Computed values

InLuFr2I6 (No. 225) by PET-MAD-S 1.6 (machine-learned potential) → cell volume per atom 50 A^3/atom